Calculated properties

r²SCAN gives dissolved Ta in Nb4N3 (space group I4/mmm) (rich limits set by the pure elements or spontaneous vacancies, ignoring other compounds) (remark: this method missed its lab check) an equilibrium activation energy for diffusion by the Nb vacancy mechanism, relative to its most stable site (Nb-rich limit) of 5.15 eV and an equilibrium activation energy Q for diffusion via Nb vacancies in the N-rich limit, measured from its lowest-energy site of 3.52 eV.
optB86b-vdW on r²SCAN geometries gives dissolved Be in NbN (space group P-6m2) (rich limits set by the pure elements or spontaneous vacancies, ignoring other compounds) (remark: the same calculation in r2SCAN missed its lab check) an equilibrium activation energy for diffusion by the Nb vacancy mechanism, relative to its most stable site (Nb-rich limit) of 6.54 eV, an equilibrium activation energy Q for diffusion via N vacancies in the Nb-rich limit, measured from its lowest-energy site of 5.71 eV, an equilibrium activation energy Q for diffusion via Nb vacancies in the N-rich limit, measured from its lowest-energy site of 2.59 eV and an equilibrium activation energy for diffusion by the N vacancy mechanism, relative to its most stable site (N-rich limit) of 12.44 eV.